InAl$_{3}$ in I4/mmm by DFT-r2SCAN → calculated band gap 0.00 eV
InGaAl2As3Sb in P21 by PW91 → calculated minimum vertical band gap 0.497 eV
HgSrPI in Pmm2 by PBE+D3(BJ) → V/N 33.1 A^3/atom
Li2MnV3O8 in R3m, at 4 GPa by DFT-PBE → lattice parameter a 5.749 Å, c lattice constant 14.62 Å, volumetric mass density 4.163 g cm⁻³, mean nearest-neighbor separation 1.930 Å, shortest Li–neighbor distance in the first coordination shell 1.897 Å, largest Li–ligand distance in the first coordination shell 2.077 Å